Simulation summary

r²SCAN run on (101̄1) Rb₂Pb(SeO₄)₂ surface in No. 166, half a layer of Pb termination above Rb finished: shift of the outer Pb atoms toward the vacuum, relative to the slab midplane = -0.60 Å
HSE run on (010) V₂WO₈ surface in No. 8, V₂WO₈ termination above V₂WO₈, from the bulk band edges finished: electron affinity (EA) = 6.04 eV
r²SCAN run on Cu3PO4 in I-42m, (110) surface, ending in half a plane of Cu over O finished: shift of the outer Cu atoms toward the vacuum, relative to the slab midplane = -0.55 Å
HSE run on hafnium zirconate in No. 7, F_O–Sr_Hf complex, an ordered alloy (remark: the host may rearrange around F_O–Sr_Hf(+2); the host may rearrange around Sr_Hf(+2)) finished: pair binding energy (Fermi level at the host's own trapped hole's level, positive = bound) = 0.13 eV
r²SCAN run on (101) LaRhGe₃ surface in No. 107, Ge termination above Ge and Rh finished: work function φ = 4.74 eV
HSE run on Cu₂ZnGeTe₃.₇₅S₀.₂₅ in No. 82, random substitutional alloy finished: calculated band gap = 0.60 eV
r²SCAN run on (101̄0) La₁₆Al₁₃ surface in No. 189, Al termination above 2 La finished: shift of the outer Al atoms toward the vacuum, relative to the slab midplane = -0.19 Å
r2SCAN+rVV10 run on (100) Sr₂Bi₃ surface in No. 52, half a layer of Bi termination above 2 Sr and, on the other side, half a layer of Bi termination above 2 Bi finished: average surface energy of the two slab faces = 0.69 J m-2, mean surface stress (fxx + fyy)/2 (tension positive) = 0.5 N/m
HSE run on cubic Sc2O3 in Ia-3, (110) surface, ending in ScO2 over Sc2O2, from the bulk band edges finished: electron affinity (EA) = 0.90 eV
r²SCAN run on (001) Sr₂LaPtO₆ surface in No. 14, O termination above 2 Sr finished: work function φ = 3.69 eV
r2SCAN with HSE06 band edges run on C in Fd-3m, interstitial H finished: (+/0) donor level above the valence band = 1.54 eV, donor ionization energy (+/0) = 3.76 eV, acceptor ionization energy (0/−) = 3.94 eV, (0/−) acceptor level below the conduction band = 1.36 eV
HSE run on BZO in No. 167, Zr_Ba defect (remark: further charges may be stable) finished: (2+/+) double donor level above the valence band = 4.01 eV, (2+/+) double donor level below the conduction band = 0.69 eV